[SevenNet-0 (machine-learned potential)] Zr4TiMoN6 [P3m1]: bulk modulus = 240 GPa
[r²SCAN+SOC] KRb3Sr4Bi3As [I4mm]: volume = 46 Å³ per atom
[TM] AgInSn2 [P4/mmm]: density of states within about 0.2 eV of the Fermi level = 0.404 states/eV per atom, mean Fermi velocity = 9.629 10⁵ m/s
[BLYP] BeMgO2 [Pmc21] (remark: doubtful: it includes the strain energy of another functional's geometry): energy of mixing from BeO and MgO in the P63mc structure = 81.26 meV/atom